Simulation summary

crystal & symmetry & theory & mean atomic volume [Å³ per atom] \\
\hline
ZnCdGaNO2 & P21 & HSE & 13.1 \\